Calculated properties

Task: estimate the ωB97X-D3(BJ) result for the product complex of the gas-phase protolysis Rh(hfac)(CO)2 + CH3CH(CH3)OH → Rh(CH3CH(CH3)O)(CO)2 + Hhfac (singlet; Hhfac: hexafluoroacetylacetone (enol), hfac: hexafluoroacetylacetonate).
Answer: O-H MBO (additional reactant–reactant bond) 0.12 and Σq_Hirshfeld (atoms of reactant 1) 0.00 e